Calculated properties

## amorphous 33.8La2O3-62.1TiO2-4.1Ta2O5 (mol%)
r2SCAN+rVV10 results
remark: a learned potential made the glass
mass density: 5.572 g/cm3
Young's modulus: 99.6 GPa
average cation coordination number: 6.48
bond length averaged over all bonds: 2.264 Å
energy of formation ΔEf: -3.58 eV atom⁻¹